Crystal; Space group; System; Functional; Result
orthorhombic Al2 Ni5 Zn1; Cmmm, no. 65; -; DFT-LDA; electronic DOS in a window of about ±0.2 eV centered on the Fermi energy 0.293 states/eV per atom
orthorhombic Nb5 Ni1; Cmmm, no. 65; -2% biaxial strain in the (001) plane; r2SCAN meta-GGA; "electronic DOS in a window of about ±0.2 eV centered on the Fermi energy 0.941 states/eV per atom; strain-induced change in total energy 11.39 meV atom⁻¹; average in-plane stress (tensile positive) -5.362 GPa"
tetragonal Lu2 Rh1 Zr1; P4/mmm, no. 123; -; MS2; "electronic DOS in a window of about ±0.2 eV centered on the Fermi energy 1.034 states/eV per atom; mean magnitude of the group velocity on the Fermi surface 2.897 10⁵ m/s"
trigonal N5 Ta2 Ti1 V2; P3m1, no. 156; -; r2SCAN meta-GGA; electronic DOS in a window of about ±0.2 eV centered on the Fermi energy 0.297 states/eV per atom
tetragonal Mo1 Pt1 W2; P4/mmm, no. 123; -; DFT-LDA; electronic DOS in a window of about ±0.2 eV centered on the Fermi energy 0.778 states/eV per atom
cubic Cu1 Ni1 Te1; F-43m, no. 216; at 5 GPa; LDA+SOC; "electronic DOS in a window of about ±0.2 eV centered on the Fermi energy 0.491 states/eV per atom; mean magnitude of the group velocity on the Fermi surface 6.088 10⁵ m/s"
tetragonal Nb1 Pt1; P4/mmm, no. 123; -; AM05+SOC; electronic DOS in a window of about ±0.2 eV centered on the Fermi energy 0.606 states/eV per atom
RuCoAl; Cmcm; -; DFT (PBEsol); "electronic DOS in a window of about ±0.2 eV centered on the Fermi energy 0.914 states/eV per atom; spin polarization P close to the Fermi level -15.52 %; max. atomic spin moment ms 1.545 μB"